Calculated properties

- amorphous SiO2 with 4.1 OH per nm², band of the Si-Cl stretch of Cl bonded to Si (mixed with the skeletal bend at SiH bonded to Cl and two O; one mode per cell) at the reacting site after the step O-SiHCl2* + H2O → O-SiHCl(OH)* + HCl (earlier: SiHCl3 binds at O-H and loses Cl as HCl), 1.5 nm² cell: rev-vdW-DF2 (remark: one small patch, and a learned potential made the glass; the product may have lower forms) average interatomic distance in the bonds that stretch 2.090 angstrom
- adsorbate-free Si(001)-(2x1), band of the Si-H stretch of SiH bonded to C and two Si (one mode per cell) at the reacting site after the step Si2H6(g) → Si2H5* + H* (at the two atoms of one dimer (bare Si and bare C)), slab model with a cell area of 2.4 nm²: DFT (PBEsol) (remark: the product may have lower forms) average interatomic distance in the bonds that stretch 1.509 angstrom